According to DFT (r2SCAN), CsZnP (P-6m2, hexagonal) has a mean atomic volume of 28.2 Å³/atom.
According to DFT (r2SCAN), LaCuPb (P63mc, hexagonal) has a lowest optical phonon frequency at Γ (imaginary shown as negative) of 68.61 cm-1.
At the DD-r2SCANH level, Li4OI2 (I4/mmm) (on the lattice of Li4OBr2) shows a calculated smallest valence-to-conduction band gap at the same k-point of 6.793 eV.
According to DFT (PBEsol), MoAl2 (Cmmm, orthorhombic) has an E_form of -0.16 eV atom⁻¹.
According to vdW-DF3-opt2, Li3SbS4 (I-42m, tetragonal) has an E_form of -0.96 eV atom⁻¹.
According to hybrid DFT (HSE06), NbTi (Cmmm, orthorhombic) (fixed NbAl cell) has a calculated electronic band gap of 0.00 eV.
According to DFT (PBEsol), Sc6Ru2LiAg3 (I4mm, tetragonal) has an E_form of -0.37 eV atom⁻¹.
According to PET-OMat-S (machine-learned potential), Sc4In2AsTe (Cmmm) has an E_form of -0.63 eV atom⁻¹.
According to BEEF-vdW, MoF5 (C2/c, monoclinic) has a total magnetic moment per atom of 0.17 μB/atom.
At the DFT (PBEsol) level, YTe (P4/nmm, tetragonal) (fixed ScTe cell) shows a phonon-limited in-plane resistivity ρab at 300 K of 13.99 micro-ohm cm, a c-axis electron-phonon resistivity at 300 K of 44.67 micro-ohm cm, an electron-phonon coupling parameter of 0.304 and a mean free path le of conduction electrons at 300 K of 9.520 nm.
At the DFT (r2SCAN) level, Cd4SnSe3Te2 (R3m, rhombohedral) shows a lowest optical phonon frequency at Γ (imaginary shown as negative) of 26.84 cm-1.
At the GFN1-xTB (tight binding) level, SnSi7 (R3m) shows a calculated smallest valence-to-conduction band gap at the same k-point of 0.756 eV.